Computed values

molecule of O$_2$ occupying an interstice of a low-density amorphous InGaZnO$_4$ network (mass density 4.75 g/cm³), at a site beside a void where it rests at charge 0 as a triplet O2 molecule, with O bonded to no metal, and O bonded to Zn at 2.45 Å
functional: DD-PBE0
remark: a learned potential made the glass; not checked against measurements, and a related check on crystals missed; one site in one model; includes a lasting rearrangement of the glass
(2-/0) thermodynamic transition level below the conduction band edge: 0.88 eV
(-/0) thermodynamic transition level below the conduction band edge: 1.22 eV
(2-/-) thermodynamic transition level below the conduction band edge: 0.55 eV

vitreous SiO$_2$, reaction Si-O + H2O → Si-OH + H-O of one molecule with one Si-O bond, at one 1.61 Å bond picked for a low transition state, with the attacked Si bonded to 4 O, and the leaving O to 2 Si at an angle of 132° to the bond
functional: r2SCAN on r2SCAN+rVV10 geometries
remark: barely checked against measurements; a learned potential made the glass; probably about 0.2 eV too low, to judge by coupled cluster on molecules; a higher saddle may lie on the way
relative TS energy ΔE$_{TS}$ (w.r.t. the gas-phase reactant and guest-free glass): 0.56 eV
E$_a$ (from the molecule's lowest state next to the bond): 0.81 eV

bare Ru(0001) surface, reaction benzotriazole → C6H4N3* + H* (by C-H scission), 1.01 nm² cell, gas at 10 Pa
functional: transition-state theory on optB88-vdW//r2SCAN+rVV10
remark: r2SCAN+rVV10 missed its lab check on sticking probabilities; with estimated vibrations
log10 of the surface reaction rate constant relative to the adsorbed state, k in s⁻¹, T = 250 °C: 5.8